Simulation summary

compound	case	method	remark	surface reaction barrier starting from the adsorbed state [eV]	E<sub>TS</sub> relative to the separated reactants [eV]
clean (100)-oriented TiN surface	reaction C4H11O3Si* + H2 → Si(nBu)(OH)3 + H* at a full inhibitor layer of butyltrihydroxysilane (bound by Si(nBu)(OH)3 → SiC4H11O3* + ½ H2; 5.6 per nm²), in-plane cell area 1.78 nm²	RPBE//r²SCAN+rVV10	r2SCAN+rVV10 missed its lab check on layers' densities and losses; a higher saddle may lie on the way	3.08	3.08